the free ion's multiplets run on Sm6MoTe2 in P-62m, hexagonal finished: effective paramagnetic moment μ_eff of the isolated f-electron ion at 300 K = 1.6 μ_B
the free ion's multiplets run on Ba3Er2O6 in R-3c, rhombohedral finished: effective paramagnetic moment μ_eff of the isolated f-electron ion at 300 K = 9.6 μ_B